DFT results

## sodium hafnium oxide (Na4Hf5O12) (space group P-3m1, No. 164)
HSE06, on the structure from r²SCAN, of the electrons alone, at long wavelengths results
birefringence at the HSE06 level: 0.016
n_HSE06: 1.825

## lead titanium oxide (Pb3TiO5) (space group P2_1, No. 4)
HSE06 hybrid DFT results
formation enthalpy: -1.77 eV atom⁻¹

## strontium copper arsenide (SrCuAs) (space group P6_3/mmc, No. 194)
strained cells' levels (r²SCAN, without spin-orbit coupling) results
hole deformation potential Ξ_h: 2.9 eV

## Zr2NbC3 (space group P-3m1)
r2SCAN meta-GGA results
modulus of elasticity in shear: 192 GPa
E: 461 GPa